Calculated properties

At the r2SCAN level, monoclinic NiIrGa in C2/m shows a ΔE for the lowest-energy site swap of two unlike atoms of 0.25 eV.
At the r2SCAN level, orthorhombic ZrPdSi in Pnma (nonmagnetic calculation) shows a ρ_calc of 7.61 g/cm³, a crystal binding energy relative to isolated atoms of 5.86 eV/atom and a DOS(E_F) of 0.073 per eV per atom.
According to r2SCAN, tetragonal Sr3AlO4F in I4/mcm has a ΔH_f of -3.35 eV/atom.
At the r2SCAN level, the neutral calcium vacancy (V_Ca) in trigonal CaMg2N2 (calcium magnesium nitride) in P-3m1 shows a ΔM_tot per vacancy of 1.22 Bohr magnetons.
According to r2SCAN, orthorhombic Zr2Ge3 in Immm has a G-modulus of 77 GPa and an elastic modulus (E) of 190 GPa.
At the r2SCAN level, the orthorhombic TmCoGe2 (1 3 1) surface in Cmcm (nonmagnetic calculation) shows a work function φ of 4.26 eV.
According to r2SCAN, cubic HoThCo4 in F-43m has a ΔH_f of -0.09 eV/atom.
According to r2SCAN, the (101) surface of SrMg4In8 in I4/mmm has a γ_surf of 0.52 J/m^2.
According to r2SCAN, the orthorhombic Sr3Ni6As4P2 (0 1 1) surface in Immm has a r2SCAN E_ads(NH3, molecular) of -0.75 eV.
At the the study of a defect (r2SCAN, along one configuration coordinate) level, Co on Ti's site in Pb5Zr3Ti2O15 in Cm shows a full width at half maximum of the defect emission at 300 K of 0.56 eV and a HR factor of the defect of 12.9.
At the r2SCAN level, Sr15Ge16RuO48 in I4mm (remark: the magnetic order is undecided) shows a largest atom-resolved magnetic moment of 3.10 Bohr magnetons, a spontaneous magnetization of 0.06 T, a magnitude of the spin polarization at the Fermi level of 84 % and a lowest energy among non-FM spin configurations, referenced to FM of 0.0 meV per magnetic atom.
According to r2SCAN, the tetragonal Sr16Rh8Ta7PO48 (1 1 0) surface in I4/m (remark: may be polar) has a γ_surf of 1.34 J/m^2.